Computed values

a 5-atom Cu cluster on Mo(110), with half a layer of O in threefold hollows (2×1), lowest heaped or upright form by r2SCAN+rVV10 → r$_{min}$(Cu-Cu) within the cluster 2.30 Å, d$_{min}$(O_surf) 1.94 Å, Q$_{Bader}$ of the cluster 0.39 e, Hirshfeld net spin population N↑ − N↓ of the cluster 0.0 Bohr magnetons, E$_{adh}$ (vs. isolated cluster at its as-adsorbed geometry, positive if bound) 7.45 eV
cubic O$_3$Y$_2$, Va$_{\mathrm{O}}$ defect, minimum-energy configuration at every charge state by r²SCAN (remark: not checked against measurements) → lowest principal value of the force dipole tensor at defect charge q = 0 (positive when it dilates the crystal) 0.6 eV, intermediate principal elastic dipole component, charge 0 (sign convention: positive = expansive) 1.6 eV, P$_1$ in the 0 charge state (elastic dipole principal values ordered P$_1$ ≥ P$_2$ ≥ P$_3$, positive for dilatation of the crystal) 1.9 eV
two-atom system of uncharged Be and Hf in free space, lowest of the calculated electronic states by scalar-relativistic r2SCAN → HOMO energy at 1.6 Å -4.07 eV, HOMO energy at 1.8 Å -4.08 eV, HOMO energy at 2 Å -4.19 eV, HOMO energy at 2.2 Å -4.32 eV
HfO$_2$ in space group Pca2₁ (No. 29), (101) thin film, -3% biaxial misfit strain, collective polarization reversal with O²⁻ moving across the cation layers, via space group Pbcm by r2SCAN+rVV10 → mean displacement of the anion sublattice relative to the cation sublattice 0.652 Å, path-averaged dynamical charge of the anion -2.03 e
Ge-Si bond oxidation by H$_2$O$_2$(aq) (SiGe under native oxide, cluster model Ge(OSiH$_3$)(SiH$_3$)$_2$-SiH$_3$), stepwise oxidative pathway, 1 M etchant, 3 added explicit waters by LC-ωPBE-D3(BJ)/SMD//B3LYP-D4 (remark: this method missed its lab check) → relative Gibbs energy of the pre-reactive complex (25 °C, separated reactants as zero) 29.8 kJ/mol, relative Gibbs free energy of Int1 (bond unbroken, 25 °C, separated reactants = 0) 89.0 kJ/mol, G(INT2) − G(separated reactants) at 25 °C (bond cleaved, no new bond in its place) 88.3 kJ/mol, Gibbs energy of the third transition state relative to the separated reactants (Ge-O forms, O-O breaks and 2 H transfers, 25 °C) 127.4 kJ/mol, ΔG$_{PC}$ relative to isolated reactants (T = 25 °C) -412.9 kJ/mol
amorphous InGaZnO$_4$ (a-InGaZnO$_4$), metal with a share of the trapped electrons at an O vacancy (charge 0) by HSE06 ΔSCF on r2SCAN geometries (remark: not checked against measurements; a learned potential made the glass; some sites may ionize in a larger cell; some sites include a lasting rearrangement of the glass) → site-averaged Ga 2p CLS (38 Ga sites, site BE minus mean Ga BE in the defect-free film) -0.44 eV, lowest Ga 2p binding energy shift among 38 Ga sites with respect to the Ga average in the defect-free film -1.29 eV, Ga 2p core-level binding energy shift relative to the Ga average in the defect-free film (maximum over 38 sites where the atom is Ga) 0.37 eV, Ga 2p ΔBE spread (1σ over the 38 selected sites that are Ga) 0.36 eV, mean Ga 2p binding energy of the 30 sites bound to 3 O minus that of all Ga atoms in the defect-free film -0.49 eV, mean Ga 2p binding energy of the 7 sites bound to 4 O minus that of all Ga atoms in the defect-free film -0.25 eV
diamond cubic Si in Fd$\bar{3}$m, Be$_{\mathrm{Si}}$ defect, total magnetic moment 1 μB for q = -1 and 0 μB for q = -2 by HISS + one-dimensional multiphonon theory with HSE06 coupling (remark: other routes probably dominate; such values missed their lab check badly, and real capture can be far faster) → electron trapping cross-section at 300 K, direct multiphonon mechanism, trap charge -1 before capture 8.5e-21 cm²
gaseous MoEtCl4, name: tetrachloro(ethyl)molybdenum by ωB97M-V without VV10//ωB97X-D3(BJ) → net dipole moment 3.38 D
the reaction SiHCH3* → CH3* + SiH* on Cu(111) by RPBE//rev-vdW-DF2 (remark: not checked against measurements) → reaction energy for separately adsorbed reactants and products 1.08 eV
SiFI3* → SiFI2* + I* on the Si-terminated NiSi2(111) surface by harmonic transition-state theory on rev-vdW-DF2 (remark: this method missed its lab check on barriers; the saddle is mainly another motion than the bond's breaking) → log10 of the forward rate constant in s⁻¹ at 200 °C 10.5, log10 of the forward rate constant in s⁻¹ at 300 °C 10.9, log10 of the forward rate constant in s⁻¹ at 400 °C 11.1, 300 °C reverse rate constant per site at unit coverages, log10(k/s⁻¹) 0.6, log10 of the reactive uptake coefficient per gas-surface collision at T = 300 °C -1.1
two-atom system of uncharged Tc and Ru in free space, unrestricted formalism, lowest electronic state obtained by scalar-relativistic LDA (remark: unlike r2SCAN's) → number of unpaired electrons (n$_α$ − n$_β$) at r = 0.7 Å 3, number of unpaired electrons (n$_α$ − n$_β$) at r = 2 Å 1
amorphous SiO2 with 1.4 free OH per nm², one impact of a neutral 25 eV H atom, incident along the normal, aimed at a point 0.1 Å from the highest Si atom, on a line that passes 1.28 Å from O at the top and 1.96 Å from H 0.1 Å above the top, slab at 0 K, depths below the host's highest atom, negative above it by r2SCAN molecular dynamics (remark: the pseudopotentials make the closest collision's repulsion too low; one trajectory, not a mean; a learned potential made the glass) → instantaneous separation r between the projectile and its nearest neighbour at 0.1 fs 2.82 Å, instantaneous separation r between the projectile and its nearest neighbour at 1 fs 2.28 Å, instantaneous separation r between the projectile and its nearest neighbour at 2 fs 1.79 Å, instantaneous separation r between the projectile and its nearest neighbour at 2.9 fs 1.43 Å, instantaneous separation r between the projectile and its nearest neighbour at 3.9 fs 0.98 Å, instantaneous separation r between the projectile and its nearest neighbour at 4.6 fs 0.71 Å